Computed values

Q: What does DFT-PBE give for trigonal MoN2W (P-3m1) (+1.6% biaxial strain in the (0001) plane)?
A: The strain perpendicular to the (0001) plane is -0.978 %.

Task: estimate the DFT-PBEsol result for trigonal C4PdPtRb4 (P-3m1) (-1.5% biaxial strain in the (0001) plane).
Answer: strain perpendicular to the (0001) plane 0.110 %

Task: estimate the PBE+D3(BJ) result for trigonal HfS3SeZr (P3m1) (+1.2% biaxial strain in the (0001) plane).
Answer: strain perpendicular to the (0001) plane -0.501 %

Q: What does DFT-PBE give for Mg4SeTe3 (P3m1) (+0.75% biaxial strain in the (0001) plane)?
A: The strain perpendicular to the (0001) plane is -0.647 %.